DFT results

At the r2SCAN+rVV10//rev-vdW-DF2 level, the reaction Ni(PF3)4(g) + 2 SiH2Cl2(g) → NiSi2(s) + 4 PF3(g) + 4 HCl(g), per Ni(PF3)4 consumed (remark: this method missed its lab check, putting depositions too far uphill) shows a reaction free energy at 300 °C with each gas at 1 bar of 0.11 eV and a reaction free energy at 400 °C with each gas at 1 bar of -0.59 eV.